Simulation summary

UWB4 (Cmmm) was studied in PBEsol+SOC (remark: doubtful), where its mean density of states in a window of roughly ±0.4 eV centred on EF equals 0.799 states/eV per atom, its largest local spin magnetic moment μ_spin equals 0.100 μ_B and its largest orbital moment magnitude on any atom equals 0.133 μ_B.
Mn2Pt9Pd (#123) was studied in r2SCAN, where its mean density of states in a window of roughly ±0.4 eV centred on EF equals 0.893 states/eV per atom, its spin polarization near the Fermi level equals 8.75 % and its largest local spin magnetic moment μ_spin equals 4.168 μ_B.
Neutral antisite Cr on the Ti sublattice (CrTi) (site 3 of 4) in WTi8CrC10 (#12) (40 atoms per supercell) was studied in r2SCAN, where its mean density of states in a window of roughly ±0.4 eV centred on EF equals 0.248 states/eV per atom, its spin polarization near the Fermi level equals 19.17 %, its net spin magnetisation per cell equals 6.523 μ_B and its largest local spin magnetic moment μ_spin equals 2.133 μ_B.
PtSnTe (#29) was studied in r2SCAN (remark: doubtful: the average over energy may be far from the value at the Fermi level itself, and can even change the other way), where its mean density of states in a window of roughly ±0.4 eV centred on EF equals 0.118 states/eV per atom.
Within LDA, Ti3NbGe5Si3 (#3) is found to have a mean density of states in a window of roughly ±0.4 eV centred on EF of 0.326 states/eV per atom.
Within r2SCAN, La5As4Sb (#12) is found to have a mean density of states in a window of roughly ±0.4 eV centred on EF of 0.131 states/eV per atom.
Hf3Co4Ge2Si2 (C2/m) was studied in r2SCAN, where its mean density of states in a window of roughly ±0.4 eV centred on EF equals 0.591 states/eV per atom.
Within HSE06, P substituting for N (site 2 of 3) in Nb3CN2 (P-6m2) (1 in 16) is found to have a mean density of states in a window of roughly ±0.4 eV centred on EF of 0.333 states/eV per atom.
Within PBEsol, neutral antisite Rh on the Ge sublattice (RhGe) in CaPdRhGe2 (#119) (25 atoms per supercell) is found to have a mean density of states in a window of roughly ±0.4 eV centred on EF of 0.508 states/eV per atom.
Within LAK, a neutral Cr-on-Nb antisite in Nb2Cr3Si (R-3m) (24-atom cell) is found to have a mean density of states in a window of roughly ±0.4 eV centred on EF of 0.578 states/eV per atom, a spin polarization near the Fermi level of 10.57 %, a net spin magnetisation per cell of 1.151 μ_B and a largest local spin magnetic moment μ_spin of 2.745 μ_B.
The neutral Y vacancy (VY) in YTi2Rh2 (#139) (25 atoms per supercell) was studied in PBEsol, where its mean density of states in a window of roughly ±0.4 eV centred on EF equals 0.885 states/eV per atom.
Within HSE06, neutral antisite Al on the Pt sublattice (AlPt) in Ti2PtAl3 (#194) (36 atoms per supercell) is found to have a mean density of states in a window of roughly ±0.4 eV centred on EF of 0.374 states/eV per atom, a spin polarization near the Fermi level of -23.52 % and a largest local spin magnetic moment μ_spin of 1.006 μ_B.